Simulation summary

initially bare diamond(100), with symmetric dimers (2×1), then modified (added F: 7.9 per nm²), recoil ejection of F from the surface, individual trajectory of fluorine recoiling perpendicularly outward from the very top of the slab, initial kinetic energy 5.645 eV, 1 F–C bond to the surface, 0 K, 1.01 nm² cell by r2SCAN molecular dynamics -> magnetic moment within the F's atomic spheres (at 7.58 fs) 0.00 μB, magnetic moment within the F's atomic spheres (at 17.68 fs) 0.00 μB, magnetic moment within the F's atomic spheres (at 32.22 fs) 0.51 μB, magnetic moment within the F's atomic spheres (at 50.41 fs) 0.62 μB